Simulation summary

Crystal & Symmetry & Method & Reflectance (450 nm) [%] & Reflectance (550 nm) [%] & Reflectance (633 nm) [%] & Reflectance (650 nm) [%] \\
\hline
Y2NiPt2 & Immm & r²SCAN & 51 & 55 & 58 & 58 \\
Co2Ni5Ir & Immm & r²SCAN & 66 & 70 & 71 & 71 \\
ordered Ta$_{1.5}$Nb$_{1.5}$Rh & Pmm2 & r²SCAN & 66 & 66 & 65 & 66 \\
Pd$_7$SnSb$_2$ & I4/mmm & r²SCAN & 51 & 62 & 63 & 64 \\
YVRu$_2$ & P4/mmm & r²SCAN & 62 & 62 & 60 & 60 \\
LaPtAu & Pmma & r²SCAN & 43 & 41 & 47 & 49 \\
Sr$_2$Au$_3$Al$_4$Sb & P$\bar{4}$m2 & r²SCAN & 50 & 51 & 51 & 53 \\
Sc6Ni5Ru & Cmmm & r²SCAN & 39 & 33 & 41 & 44 \\
Mg7PtGe2 & P3m1 & r²SCAN & 56 & 51 & 42 & 42 \\
Rh5Ga4Ge & P4/mmm & r²SCAN & 48 & 48 & 48 & 48 \\
Y$_2$MgCo & P4/mmm & r²SCAN & 53 & 51 & 48 & 49 \\
Ag$_4$Au$_5$Al & P4/mmm & r²SCAN & 64 & 83 & 84 & 83 \\
Y$_3$RuCu & Pmmn & r²SCAN & 56 & 55 & 54 & 54 \\
La2RhAu & Amm2 & r²SCAN & 49 & 52 & 54 & 56 \\
La$_2$Ir$_3$ZnP$_4$ & P$\bar{4}$m2 & r²SCAN & 38 & 40 & 39 & 40 \\
MoPd$_2$Au & P4/mmm & r²SCAN & 60 & 57 & 56 & 57 \\
Sc$_3$Cu$_2$Ga & P$\bar{3}$m1 & r²SCAN & 39 & 43 & 45 & 46 \\
Li4Au2InAl & P-4m2 & r²SCAN & 67 & 87 & 90 & 90 \\
La2Ni3Si & Fmmm & r²SCAN & 53 & 58 & 64 & 64 \\
LaPd$_6$Te$_2$ & I4mm & r²SCAN & 45 & 46 & 51 & 52 \\
Y3AgAu2In3 & P-62m & r²SCAN & 48 & 53 & 60 & 59 \\
Co$_2$PdSe$_4$ & C2/m & r²SCAN & 46 & 51 & 54 & 55 \\
Zr$_4$SnC$_2$P & P$\bar{6}$m2 & r²SCAN & 43 & 52 & 56 & 57 \\
Pt$_2$Cu$_5$B & Pbam & r²SCAN & 55 & 61 & 63 & 63 \\